Computed values

Task: estimate the EAM (force field) result for CoNi5Ti (I4mm).
Answer: single-crystal elastic constant C44 97.14 GPa, VRH Poisson's ratio 0.324, aggregate compressional wave velocity V$_P$ 5.204 km s⁻¹, transverse elastic wave velocity in the polycrystal 2.654 km s⁻¹ and Debye temperature from elastic constants 389.0 K